Q: What does HSE06 + SOC give for p-type carriers in BaHfN₂ (P4/nmm)?
A: The Seebeck coefficient α for a doping density of 1e+18/cm³ at 300 K is 534 μV K⁻¹, the Seebeck coefficient α for a doping density of 1e+19/cm³ at 300 K is 344 μV K⁻¹, the Seebeck coefficient α for a doping density of 1e+20/cm³ at 300 K is 196 μV K⁻¹ and the Seebeck coefficient α for a doping density of 1e+21/cm³ at 300 K is 78 μV K⁻¹.

Q: What does r²SCAN + SOC give for electrons in the conduction band of PSi (R3̄m) (remark: The undoped crystal's own electrons and holes change the coefficient by 10 μV/K or more up to 10¹⁸ per cm³ at 600 K and up to 10¹⁹ at 900 K, and the second set's often at heavier doping and lower temperature too. Those values hang on the gap, and on giving electrons and holes the same relaxation time. r2SCAN usually makes a gap too narrow. HSE06 gives these bands a gap of 1.09 eV)?
A: The Seebeck coefficient α for a doping density of 1e+18/cm³ at 300 K is -554 μV K⁻¹, the Seebeck coefficient α for a doping density of 1e+19/cm³ at 300 K is -357 μV K⁻¹, the Seebeck coefficient α for a doping density of 1e+20/cm³ at 300 K is -178 μV K⁻¹ and the Seebeck coefficient α for a doping density of 1e+21/cm³ at 300 K is -67 μV K⁻¹.

Q: What does r²SCAN + SOC give for electrons in Dy2B4C (Immm) (remark: The undoped crystal's own electrons and holes change the coefficient by 10 μV/K or more up to 10²¹ per cm³ at 300 K, up to 10²¹ at 600 K and up to 10²¹ at 900 K, and the second set's often at heavier doping and lower temperature too. Those values hang on the overlap, and on giving electrons and holes the same relaxation time. r2SCAN can close a real gap)?
A: The Seebeck coefficient α for a doping density of 1e+18/cm³ at 300 K is -4 μV K⁻¹, the Seebeck coefficient α for a doping density of 1e+19/cm³ at 300 K is -4 μV K⁻¹, the Seebeck coefficient α for a doping density of 1e+20/cm³ at 300 K is -4 μV K⁻¹ and the Seebeck coefficient α for a doping density of 1e+21/cm³ at 300 K is -3 μV K⁻¹.

Q: What does HSE06 + SOC give for p-type carriers in AsF₃O (P1)?
A: The Seebeck coefficient α for a doping density of 1e+18/cm³ at 300 K is 698 μV K⁻¹, the Seebeck coefficient α for a doping density of 1e+19/cm³ at 300 K is 500 μV K⁻¹, the Seebeck coefficient α for a doping density of 1e+20/cm³ at 300 K is 303 μV K⁻¹ and the Seebeck coefficient α for a doping density of 1e+21/cm³ at 300 K is 120 μV K⁻¹.

Q: What does r²SCAN + SOC give for electrons in the conduction band of BBe₂F₂H₄NO₃ (R3)?
A: The Seebeck coefficient α for a doping density of 1e+18/cm³ at 300 K is -422 μV K⁻¹, the Seebeck coefficient α for a doping density of 1e+19/cm³ at 300 K is -230 μV K⁻¹ and the Seebeck coefficient α for a doping density of 1e+20/cm³ at 300 K is -78 μV K⁻¹.

Task: estimate the HSE06 + SOC result for electrons in the conduction band of Mg₂Sb₂Sr (P3̄m1).
Answer: Seebeck coefficient α for a doping density of 1e+18/cm³ at 300 K -503 μV K⁻¹, Seebeck coefficient α for a doping density of 1e+19/cm³ at 300 K -307 μV K⁻¹, Seebeck coefficient α for a doping density of 1e+20/cm³ at 300 K -132 μV K⁻¹ and Seebeck coefficient α for a doping density of 1e+21/cm³ at 300 K -32 μV K⁻¹

Q: What does r²SCAN + SOC give for p-type carriers in C₃Ca₂Na₂O₉ (Amm2)?
A: The Seebeck coefficient α for a doping density of 1e+18/cm³ at 300 K is 651 μV K⁻¹, the Seebeck coefficient α for a doping density of 1e+19/cm³ at 300 K is 453 μV K⁻¹, the Seebeck coefficient α for a doping density of 1e+20/cm³ at 300 K is 260 μV K⁻¹ and the Seebeck coefficient α for a doping density of 1e+21/cm³ at 300 K is 96 μV K⁻¹.

Q: What does HSE06 + SOC give for p-type carriers in GeN₄SrY₂ (Cmcm)?
A: The Seebeck coefficient α for a doping density of 1e+18/cm³ at 300 K is 540 μV K⁻¹, the Seebeck coefficient α for a doping density of 1e+19/cm³ at 300 K is 347 μV K⁻¹, the Seebeck coefficient α for a doping density of 1e+20/cm³ at 300 K is 193 μV K⁻¹ and the Seebeck coefficient α for a doping density of 1e+21/cm³ at 300 K is 104 μV K⁻¹.

Q: What does HSE06 + SOC give for electrons in the conduction band of CdCsN₃O₆ (R3) (remark: The electrons are so heavy that they may hop rather than move in bands, which the calculation assumes)?
A: The Seebeck coefficient α for a doping density of 1e+18/cm³ at 300 K is -846 μV K⁻¹, the Seebeck coefficient α for a doping density of 1e+19/cm³ at 300 K is -648 μV K⁻¹, the Seebeck coefficient α for a doping density of 1e+20/cm³ at 300 K is -449 μV K⁻¹ and the Seebeck coefficient α for a doping density of 1e+21/cm³ at 300 K is -250 μV K⁻¹.

Task: estimate the HSE06 + SOC result for p-type carriers in N₂O₆Zn (R3̄) (remark: The holes are so heavy that they may hop rather than move in bands, which the calculation assumes).
Answer: Seebeck coefficient α for a doping density of 1e+18/cm³ at 300 K 771 μV K⁻¹, Seebeck coefficient α for a doping density of 1e+19/cm³ at 300 K 573 μV K⁻¹, Seebeck coefficient α for a doping density of 1e+20/cm³ at 300 K 376 μV K⁻¹ and Seebeck coefficient α for a doping density of 1e+21/cm³ at 300 K 186 μV K⁻¹

Q: What does HSE06 give for electrons in the conduction band of HoLiS₂ (R3̄m)?
A: The Seebeck coefficient α for a doping density of 1e+18/cm³ at 300 K is -508 μV K⁻¹, the Seebeck coefficient α for a doping density of 1e+19/cm³ at 300 K is -312 μV K⁻¹, the Seebeck coefficient α for a doping density of 1e+20/cm³ at 300 K is -134 μV K⁻¹ and the Seebeck coefficient α for a doping density of 1e+21/cm³ at 300 K is -35 μV K⁻¹.

Q: What does r²SCAN + SOC give for p-type carriers in CdCu₂GeS₂Se₂ (Fmm2) (remark: The undoped crystal's own electrons and holes change the coefficient by 10 μV/K or more up to 10¹⁸ per cm³ at 600 K and up to 10¹⁹ at 900 K, and the second set's often at heavier doping and lower temperature too. Those values, of which some even have their sign reversed, hang on the gap, and on giving electrons and holes the same relaxation time. r2SCAN usually makes a gap too narrow. HSE06 gives these bands a gap of 1.19 eV)?
A: The Seebeck coefficient α for a doping density of 1e+18/cm³ at 300 K is 563 μV K⁻¹, the Seebeck coefficient α for a doping density of 1e+19/cm³ at 300 K is 370 μV K⁻¹, the Seebeck coefficient α for a doping density of 1e+20/cm³ at 300 K is 202 μV K⁻¹ and the Seebeck coefficient α for a doping density of 1e+21/cm³ at 300 K is 75 μV K⁻¹.

Task: estimate the r²SCAN + SOC result for p-type carriers in Ba₄O₆Pd (R3̄c).
Answer: Seebeck coefficient α for a doping density of 1e+18/cm³ at 300 K 539 μV K⁻¹, Seebeck coefficient α for a doping density of 1e+19/cm³ at 300 K 343 μV K⁻¹, Seebeck coefficient α for a doping density of 1e+20/cm³ at 300 K 160 μV K⁻¹ and Seebeck coefficient α for a doping density of 1e+21/cm³ at 300 K 53 μV K⁻¹

Q: What does r²SCAN + SOC give for p-type carriers in As₂Mg₂Sr (P3̄m1)?
A: The Seebeck coefficient α for a doping density of 1e+18/cm³ at 300 K is 487 μV K⁻¹, the Seebeck coefficient α for a doping density of 1e+19/cm³ at 300 K is 293 μV K⁻¹, the Seebeck coefficient α for a doping density of 1e+20/cm³ at 300 K is 126 μV K⁻¹ and the Seebeck coefficient α for a doping density of 1e+21/cm³ at 300 K is 44 μV K⁻¹.

Task: estimate the r²SCAN + SOC result for p-type carriers in olivine-type Ca₂S₄Si.
Answer: Seebeck coefficient α for a doping density of 1e+18/cm³ at 300 K 609 μV K⁻¹, Seebeck coefficient α for a doping density of 1e+19/cm³ at 300 K 410 μV K⁻¹, Seebeck coefficient α for a doping density of 1e+20/cm³ at 300 K 214 μV K⁻¹ and Seebeck coefficient α for a doping density of 1e+21/cm³ at 300 K 50 μV K⁻¹

Task: estimate the r²SCAN + SOC result for holes in Sr3Al4O9 (P-1) (remark: The holes are so heavy that they may hop rather than move in bands, which the calculation assumes).
Answer: Seebeck coefficient α for a doping density of 1e+18/cm³ at 300 K 752 μV K⁻¹, Seebeck coefficient α for a doping density of 1e+19/cm³ at 300 K 554 μV K⁻¹, Seebeck coefficient α for a doping density of 1e+20/cm³ at 300 K 355 μV K⁻¹ and Seebeck coefficient α for a doping density of 1e+21/cm³ at 300 K 161 μV K⁻¹

Task: estimate the HSE06 + SOC result for electrons in the conduction band of BiFMgO₂ (P4mm).
Answer: Seebeck coefficient α for a doping density of 1e+18/cm³ at 300 K -411 μV K⁻¹, Seebeck coefficient α for a doping density of 1e+19/cm³ at 300 K -215 μV K⁻¹ and Seebeck coefficient α for a doping density of 1e+20/cm³ at 300 K -62 μV K⁻¹

Task: estimate the HSE06 + SOC result for electrons in HfP2 (Pnma).
Answer: Seebeck coefficient α for a doping density of 1e+18/cm³ at 300 K 1 μV K⁻¹, Seebeck coefficient α for a doping density of 1e+19/cm³ at 300 K 1 μV K⁻¹, Seebeck coefficient α for a doping density of 1e+20/cm³ at 300 K 0 μV K⁻¹ and Seebeck coefficient α for a doping density of 1e+21/cm³ at 300 K -6 μV K⁻¹

Task: estimate the HSE06 + SOC result for holes in MgAl2Se4 (I-4).
Answer: Seebeck coefficient α for a doping density of 1e+18/cm³ at 300 K 635 μV K⁻¹, Seebeck coefficient α for a doping density of 1e+19/cm³ at 300 K 438 μV K⁻¹, Seebeck coefficient α for a doping density of 1e+20/cm³ at 300 K 250 μV K⁻¹ and Seebeck coefficient α for a doping density of 1e+21/cm³ at 300 K 106 μV K⁻¹

Q: What does r²SCAN + SOC give for p-type carriers in CaMgSe₄Sr₂ (P2/m)?
A: The Seebeck coefficient α for a doping density of 1e+18/cm³ at 300 K is 465 μV K⁻¹, the Seebeck coefficient α for a doping density of 1e+19/cm³ at 300 K is 277 μV K⁻¹, the Seebeck coefficient α for a doping density of 1e+20/cm³ at 300 K is 126 μV K⁻¹ and the Seebeck coefficient α for a doping density of 1e+21/cm³ at 300 K is 37 μV K⁻¹.

Task: estimate the HSE06 + SOC result for electrons in the conduction band of AsCdInS (R3m).
Answer: Seebeck coefficient α for a doping density of 1e+18/cm³ at 300 K -184 μV K⁻¹ and Seebeck coefficient α for a doping density of 1e+19/cm³ at 300 K -59 μV K⁻¹

Q: What does r²SCAN + SOC give for p-type carriers in AgAsO₅Ti (C2/c) (remark: The holes are so heavy that they may hop rather than move in bands, which the calculation assumes)?
A: The Seebeck coefficient α for a doping density of 1e+18/cm³ at 300 K is 756 μV K⁻¹, the Seebeck coefficient α for a doping density of 1e+19/cm³ at 300 K is 557 μV K⁻¹, the Seebeck coefficient α for a doping density of 1e+20/cm³ at 300 K is 359 μV K⁻¹ and the Seebeck coefficient α for a doping density of 1e+21/cm³ at 300 K is 161 μV K⁻¹.

Task: estimate the HSE06 + SOC result for p-type carriers in BaMg₂P₂ (P3̄m1).
Answer: Seebeck coefficient α for a doping density of 1e+18/cm³ at 300 K 542 μV K⁻¹, Seebeck coefficient α for a doping density of 1e+19/cm³ at 300 K 348 μV K⁻¹, Seebeck coefficient α for a doping density of 1e+20/cm³ at 300 K 176 μV K⁻¹ and Seebeck coefficient α for a doping density of 1e+21/cm³ at 300 K 61 μV K⁻¹

Q: What does r²SCAN + SOC give for p-type carriers in tetragonal NbO₄Y (I4₁/a)?
A: The Seebeck coefficient α for a doping density of 1e+18/cm³ at 300 K is 736 μV K⁻¹, the Seebeck coefficient α for a doping density of 1e+19/cm³ at 300 K is 538 μV K⁻¹, the Seebeck coefficient α for a doping density of 1e+20/cm³ at 300 K is 342 μV K⁻¹ and the Seebeck coefficient α for a doping density of 1e+21/cm³ at 300 K is 161 μV K⁻¹.

Q: What does HSE06 + SOC give for holes in Ag3(NO3)2(N3) (Cmc21)?
A: The Seebeck coefficient α for a doping density of 1e+18/cm³ at 300 K is 656 μV K⁻¹, the Seebeck coefficient α for a doping density of 1e+19/cm³ at 300 K is 458 μV K⁻¹, the Seebeck coefficient α for a doping density of 1e+20/cm³ at 300 K is 270 μV K⁻¹ and the Seebeck coefficient α for a doping density of 1e+21/cm³ at 300 K is 111 μV K⁻¹.

Q: What does r²SCAN + SOC give for electrons in the conduction band of ordered Cd₀.₅Zn₀.₅Te₀.₅Se₀.₅ (I2₁2₁2₁)?
A: The Seebeck coefficient α for a doping density of 1e+18/cm³ at 300 K is -212 μV K⁻¹ and the Seebeck coefficient α for a doping density of 1e+19/cm³ at 300 K is -72 μV K⁻¹.

Task: estimate the r²SCAN + SOC result for p-type carriers in Bi₂O₁₂S₃ (C2/c).
Answer: Seebeck coefficient α for a doping density of 1e+18/cm³ at 300 K 755 μV K⁻¹, Seebeck coefficient α for a doping density of 1e+19/cm³ at 300 K 557 μV K⁻¹, Seebeck coefficient α for a doping density of 1e+20/cm³ at 300 K 358 μV K⁻¹ and Seebeck coefficient α for a doping density of 1e+21/cm³ at 300 K 159 μV K⁻¹

Q: What does r²SCAN + SOC give for electrons in the conduction band of LaP₂ (Cc) (remark: The undoped crystal's own electrons and holes change the coefficient by 10 μV/K or more up to 10¹⁸ per cm³ at 900 K, and the second set's often at heavier doping and lower temperature too. Those values hang on the gap, and on giving electrons and holes the same relaxation time. r2SCAN usually makes a gap too narrow. HSE06 gives these bands a gap of 1.02 eV)?
A: The Seebeck coefficient α for a doping density of 1e+18/cm³ at 300 K is -439 μV K⁻¹, the Seebeck coefficient α for a doping density of 1e+19/cm³ at 300 K is -245 μV K⁻¹, the Seebeck coefficient α for a doping density of 1e+20/cm³ at 300 K is -86 μV K⁻¹ and the Seebeck coefficient α for a doping density of 1e+21/cm³ at 300 K is -36 μV K⁻¹.

Task: estimate the r²SCAN + SOC result for electrons in BiMg2GaO6 (R3).
Answer: Seebeck coefficient α for a doping density of 1e+18/cm³ at 300 K -368 μV K⁻¹, Seebeck coefficient α for a doping density of 1e+19/cm³ at 300 K -181 μV K⁻¹ and Seebeck coefficient α for a doping density of 1e+20/cm³ at 300 K -55 μV K⁻¹

Task: estimate the HSE06 + SOC result for p-type carriers in AlGaInSb₃ (Imm2).
Answer: Seebeck coefficient α for a doping density of 1e+18/cm³ at 300 K 369 μV K⁻¹, Seebeck coefficient α for a doping density of 1e+19/cm³ at 300 K 202 μV K⁻¹ and Seebeck coefficient α for a doping density of 1e+20/cm³ at 300 K 75 μV K⁻¹

Q: What does r²SCAN + SOC give for holes in rock-salt AgF (Fm-3m) (remark: The undoped crystal's own electrons and holes change the coefficient by 10 μV/K or more up to 10²¹ per cm³ at 300 K, up to 10²¹ at 600 K and up to 10²¹ at 900 K, and the second set's often at heavier doping and lower temperature too. Those values hang on the overlap, and on giving electrons and holes the same relaxation time. r2SCAN can close a real gap. HSE06 gives these bands a gap of 1.31 eV)?
A: The Seebeck coefficient α for a doping density of 1e+18/cm³ at 300 K is 39 μV K⁻¹, the Seebeck coefficient α for a doping density of 1e+19/cm³ at 300 K is 46 μV K⁻¹, the Seebeck coefficient α for a doping density of 1e+20/cm³ at 300 K is 108 μV K⁻¹ and the Seebeck coefficient α for a doping density of 1e+21/cm³ at 300 K is 202 μV K⁻¹.

Q: What does HSE06 + SOC give for p-type carriers in AlBCu₂S₄ (I4̄)?
A: The Seebeck coefficient α for a doping density of 1e+18/cm³ at 300 K is 586 μV K⁻¹, the Seebeck coefficient α for a doping density of 1e+19/cm³ at 300 K is 391 μV K⁻¹, the Seebeck coefficient α for a doping density of 1e+20/cm³ at 300 K is 222 μV K⁻¹ and the Seebeck coefficient α for a doping density of 1e+21/cm³ at 300 K is 111 μV K⁻¹.